Simulation summary

Within r2SCAN shifted to the HSE06 gap, KZnBr3·2H2O in P21/c is found to have a direct optical absorption onset E_onset at 1 μm⁻¹ of 5.17 eV, a calculated onset–gap separation (E_onset − E_gap) of 0.04 eV, a direct optical absorption onset E_onset at 10 μm⁻¹ of 5.89 eV, an absorption coefficient at 589 nm from direct transitions of 0.00 per μm and a limiting efficiency of a 0.5-micrometre-thick solar cell based on the direct absorption spectrum of 0.0 %.